Simulation summary

scalar-relativistic r²SCAN predicts that an isolated pair of neutral Ca and Xe atoms (lowest electronic state found) has an ε_HOMO(R = 1.2 Å) of -2.86 eV, an ε_HOMO(R = 1.3 Å) of -2.79 eV, an ε_HOMO(R = 1.4 Å) of -2.85 eV, an ε_HOMO(R = 1.5 Å) of -2.79 eV, an ε_HOMO(R = 1.6 Å) of -2.96 eV and an ε_HOMO(R = 1.8 Å) of -3.00 eV. scalar-relativistic r²SCAN gives the Ti–Ba pair (neutral atoms, isolated) (lowest electronic state found) an ε_HOMO(R = 1.3 Å) of -2.87 eV, an ε_HOMO(R = 1.4 Å) of -3.12 eV, an ε_HOMO(R = 1.5 Å) of -2.78 eV, an ε_HOMO(R = 1.6 Å) of -2.51 eV, an ε_HOMO(R = 1.8 Å) of -2.29 eV and an ε_HOMO(R = 2 Å) of -2.81 eV. scalar-relativistic r²SCAN predicts that the Be–Nb pair (neutral atoms, isolated) (lowest electronic state found) has an ε_HOMO(R = 1.4 Å) of -4.75 eV, an ε_HOMO(R = 1.5 Å) of -4.78 eV, an ε_HOMO(R = 1.6 Å) of -4.46 eV, an ε_HOMO(R = 1.8 Å) of -3.68 eV, an ε_HOMO(R = 2 Å) of -3.53 eV and an ε_HOMO(R = 2.2 Å) of -3.46 eV. scalar-relativistic r²SCAN predicts that the Zn + Zn system (two neutral atoms in free space) (lowest electronic state found) has an ε_HOMO(R = 2 Å) of -4.64 eV, an ε_HOMO(R = 2.2 Å) of -4.79 eV, an ε_HOMO(R = 2.4 Å) of -4.95 eV, an ε_HOMO(R = 2.6 Å) of -5.11 eV and an ε_HOMO(R = 2.8 Å) of -5.27 eV. scalar-relativistic r²SCAN predicts that the B–Tc pair (neutral atoms, isolated) (lowest electronic state found) has an ε_HOMO(R = 1.5 Å) of -5.01 eV. scalar-relativistic r²SCAN gives an isolated pair of neutral H and F atoms (lowest electronic state found) an ε_HOMO(R = 0.05 Å) of -13.91 eV, an ε_HOMO(R = 0.07 Å) of -13.75 eV, an ε_HOMO(R = 0.1 Å) of -13.40 eV, an ε_HOMO(R = 0.125 Å) of -13.09 eV, an ε_HOMO(R = 0.15 Å) of -12.81 eV and an ε_HOMO(R = 0.2 Å) of -12.39 eV. scalar-relativistic r²SCAN gives the Be + Be system (two neutral atoms in free space) (lowest electronic state found) an ε_HOMO(R = 0.6 Å) of -6.36 eV, an ε_HOMO(R = 0.7 Å) of -6.13 eV, an ε_HOMO(R = 0.8 Å) of -5.95 eV, an ε_HOMO(R = 0.9 Å) of -5.84 eV, an ε_HOMO(R = 1 Å) of -5.79 eV and an ε_HOMO(R = 1.1 Å) of -5.60 eV. scalar-relativistic r²SCAN predicts that the Ni–Ba pair (neutral atoms, isolated) (lowest electronic state found) has an ε_HOMO(R = 1.3 Å) of -3.14 eV, an ε_HOMO(R = 1.4 Å) of -3.11 eV, an ε_HOMO(R = 1.5 Å) of -3.10 eV, an ε_HOMO(R = 1.6 Å) of -3.11 eV, an ε_HOMO(R = 1.8 Å) of -3.18 eV and an ε_HOMO(R = 2 Å) of -3.28 eV.